{"compound": "am-InGaZnO4", "system": "O atom (bonded to 2 Ga and 1 Zn; 2.76 Å from the defect) at an O vacancy holding one H (charge -1; as H on metal; the missing O was bonded to 2 Ga and 1 Zn; nearest metals Ga at 1.9 Å, Zn at 2.5 Å, Ga at 2.9 Å, Ga at 3.1 Å and In at 3.6 Å)", "method": "LAK on r2SCAN geometries", "remark": "such values missed their lab check; a learned potential made the glass; metals trap two of the electrons, and in HSE06 such forms are almost never as stable as charge +1; includes a lasting rearrangement of the glass", "electric quadrupole coupling constant C_Q of the O-17 nucleus [MHz]": 5.14}